DFT results

crystal & symmetry & system & method & remark & κ$_l$,avg at room temperature from r²SCAN+U [W m-1 K-1] & r2SCAN+U BTE phonon thermal conductivity κ$_{ph}$ in the direction of poorest heat conduction at room temperature [W m-1 K-1] & lattice thermal conductivity anisotropy κ$_{max}$/κ$_{min}$ at room temperature (r2SCAN+U, BTE) \\
\hline
Zn7NiO8 & R3m & temperature: 300 & Boltzmann equation in r2SCAN+U & without scattering by spins & 3.60 & 3.46 & 1.04 \\